In-Ga-Zn oxide (amorphous, 3:2:1 metal atomic ratio), O atom (bonded to 2 In, 1 Ga and 1 Zn at 2.01 to 2.19 Å), undefected host, quenched structure no. 5 by LAK on r2SCAN geometries (remark: such values missed their lab check; a learned potential made the glass) => ¹⁷O quadrupolar coupling constant C_Q -2.91 MHz
clean Cu(111), C atom (bonded to 3 H and C; one of 4 alike) of intact adsorbed SiH2(NEt2)2, 0.67 nm⁻² coverage by PBEsol ΔSCF on r2SCAN+rVV10 geometries (remark: not checked against measurements; the hole is probably overscreened in this small cell; a charge-transfer final state, so the main line may lie higher) => core-level C 1s binding-energy shift (relative to C bonded to 3 H and C in gaseous SiH2(NEt2)2, after adding the adsorbate-free surface's work function) 0.04 eV
tetragonal niobium trialuminide in I4/mmm, D0_22, constant P = 4 GPa, tension ∥ [001], other stress components relaxed, stress and strain relative to the hydrostatically compressed cell by RPBE => true tensile stress σ at ε = 15% 28.0 GPa
[NbO(H3SiO4)(OH)2(H2O)2](aq) + H4SiO4(aq) = [NbO(H3SiO4)2(OH)(H2O)2](aq) + H2O, ligand, in any protonation state: silicate by LC-ωPBE-D3(BJ)/SMD//B3LYP-D4 with no outer waters (remark: not checked against measurements, and ωB97M-V/SMD's mean absolute error on binding constants is 9.3 log units) => log_10 K (25 °C) 2.5
second transition state in the aqueous cleavage of the Si-H bond of Si(OSiH3)(SiH3)2-H (a cluster model of silicon's native oxide) by water (helped by H3PO4), 3 further explicit waters, etchant at 1 mol/L, associative path; at this point: 2 H transfers by ωB97M-V/SMD//B3LYP-D4 => Wiberg index of the scissile Si–H bond to the leaving group 0.75, IAO-derived charge of the silicon center 0.75 e, intrinsic atomic orbital (IAO) charge of the departing hydrogen -0.28 e
a-InGaZnO4 cooled at a rate of 270 × 10¹² K/s, metal with a share of the trapped electrons at an O vacancy holding one H (charge -1; with two electrons trapped on metals) by LAK ΔSCF on r2SCAN geometries (remark: not checked against measurements; a learned potential made the glass; most sites may ionize in a larger cell; some sites include a lasting rearrangement of the glass; most sites are probably less stable than at charge +1) => 1σ spread of the Ga 2p core-level binding-energy shift over 7 sites where that atom is Ga 0.38 eV
the reaction TaF5* → TaF4* + F* on Si-terminated TaSi2(10-12) precovered with 7.9 Cl per nm², 1.53 nm² cell by rev-vdW-DF2 (remark: this method missed its lab check on clean surfaces' barriers; the surface itself rearranges; counts from the reactant's rearranged layer; the top may be too high, as its layer is in a higher form than the reactant's; may include a further rebuilding of the surface) => apparent activation barrier, referenced to the gas-phase reactant 1.35 eV
Sb(N(CH3)2)3 + BH3 → SbH(N(CH3)2)2 + BH2N(CH3)2 (gas phase) by r2SCAN-D4//ωB97X-D3(BJ) (remark: not checked against measurements) => H(products) − H(reactants) at 298 K -154.9 kJ/mol